{"formula": "transition state of the gas-phase oxidative addition Rh(hfac)(CO) + N2H4 → Rh(hfac)(NH2)2(CO)", "case": "singlet path; hfac: hexafluoroacetylacetonate", "xc": "ωB97X-D3(BJ)", "remark": "spin-contaminated", "magnitude of the imaginary frequency [cm-1]": 960, "total Hirshfeld charge on the first reactant's atoms [e]": -0.05, "magnitude of the net spin population on the first reactant's atoms": 0.42}
{"formula": "second transition state in the aqueous cleavage of the In-O bond of In(OH)2(H2O)-OGa(OH)2(H2O) (a cluster model of an oxide of In, Ga, Zn or Sn, such as IGZO or ITO) by HF2⁻", "case": "3 further explicit waters, etchant at 1 mol/L, a path on which the metal first binds the new group; at this point: In-F forms", "xc": "B3LYP-D4/C-PCM", "magnitude of the imaginary frequency [cm-1]": 96, "In-F distance (forming bond) [Å]": 2.505, "angle between the forming bond and the bond to the leaving group [degrees]": 83}